DFT results

Crystal & Symmetry & System & Method & Remark & Result \\
\hline
Cu2SnCl6 & R3 & sheet, 4 layers & LDA & - & directionally averaged hole effective mass (harmonic mean) 1.851 m0 \\
ordered FeGa0.2Al0.8 & P4/mmm & (110) slab, 8.1 Å film & PBEsol & - & density of states within about 0.2 eV of the Fermi energy 0.928 states/eV per atom; spin polarization near the Fermi level -57.32 %; maximum spin magnetic moment on a single atom 2.042 μB \\
SnScTe & P4/nmm & - & PBEsol & - & atomic volume 24.2 Å³/atom \\
K2Cu4Nb2TeSe7 & P1 & middle pair & HSEsol & doubtful: it includes the strain energy of another functional's geometry & binding energy E_b of the defect pair (negative for attraction) -0.025 eV \\
CsAsF4 & C2 & (100) surface, 7.6 Å film & HSEsol+SOC & doubtful: it includes the strain energy of another functional's geometry & E_surf 0.07 J/m^2 \\
GeSi3C3Sn & P3m1 & neutral H interstitial, 48-atom cell & r2SCAN & doubtful: the cells may differ in a second way, such as a distortion that only some of them made, so their differences needn't come from the stated change & maximum host-atom displacement 1.813 angstrom \\
Al5Ag4Ca2 & Fmmm & Cd replacing Al (site 3 of 3), 1 in 15 & PBEsol & - & substitution energy E_sub 0.10 eV \\
Ag3TeSe3Br & R3m & As replacing Se, 1 in 12 & PBEsol & - & substitution energy E_sub 0.90 eV \\
PbCaS2 & P4/mmm & - & MACE-MPA-0 (machine-learned potential) & - & isotropic shear modulus μ (Hill approximation) 27.77 GPa; Young's modulus E in the Hill approximation 71.23 GPa; c11 90.65 GPa; c12 46.65 GPa; c13 27.80 GPa; c33 105.6 GPa \\
B2 AlPd & - & Ge replacing Al, 1 in 16 & mBEEF & - & substitution energy E_sub 1.67 eV \\
Zr5Te4 & I4/m & Y replacing Zr (12-fold site), 1 in 15 & PBEsol & - & substitution energy E_sub 0.51 eV \\
AuPtRh2Mg4 & R-3m & (10-10) slab, 3.8 Å film & PBEsol+DMFT & - & highest long-lived on-site d-electron moment in the paramagnetic (PM) phase 0.095 μB; largest instantaneous d-shell magnetic moment 0.985 μB; mass enhancement m*/m 1.101 \\